DFT results

Within LDA, the dicopper trioxide (110) surface (Fdd2, No. 43) (thickness t = 7.5 Å) is found to have a work function of 5.97 eV.
the GaRh3 (100) surface (I4/mmm, No. 139) (thickness t = 5.7 Å) was studied in PBEsol, where its work function equals 4.97 eV.